monoclinic HfO2 (P2_1/c), missing O atom complexed with W incorporated on the Hf sublattice, most favourable atomic arrangement for each defect charge | HSE06 (remark: the supercell may bias an open shell's anisotropy; not checked against measurements) | rate of change of the formation energy with equibiaxial tensile strain in (001), charge -1, Fermi level at the top of the valence band: 2 meV/% | rate of change of formation energy with axial tensile strain, stress applied along [100] only, charge -1, electron chemical potential at the valence band maximum: -56 meV/%
Ru(0001) slab with adsorbed atomic F | rev-vdW-DF2 | vibrational zero-point energy change accompanying adsorption: 0.04 eV | net Bader charge of the adsorbate: -0.64 e | ΔΦ (after minus before adsorption) at one adsorbate per 1.02 nm²: 0.12 eV | highest-frequency harmonic mode of the adsorbate: 350 cm⁻¹
amorphous Al2O3 with 7.2×10¹⁴ OH/cm², MoO2Cl2 adsorbed on a full inhibitor layer of tris(dimethylamino)(methyl)silane (bound by SiMe(NMe2)3 + H* → SiC5H15N2* + C2H7N; 1.8 per nm²), 1.11 nm² periodic slab model | r2SCAN+rVV10 (remark: not checked against measurements; one patch of a glass that a learned potential made; the slab has a lower form) | adsorption energy of the intact molecule, negative when bound: -1.28 eV
interstitial O in amorphous InGaZnO4 of low density (5.24 g/cm³), at a site where it rests at charge 0 as a peroxide ion, with O bonded to Ga at 1.94 Å, Ga at 1.97 Å, and O bonded to Zn at 1.97 Å, In at 2.34 Å | DD-PBE0 (remark: a learned potential made the glass; not checked against measurements, and a related check on crystals missed; one site in one model; includes a lasting rearrangement of the glass) | (-2/0) level's depth below the conduction band minimum: 1.42 eV | (-2/0) level relative to the valence band maximum: 2.48 eV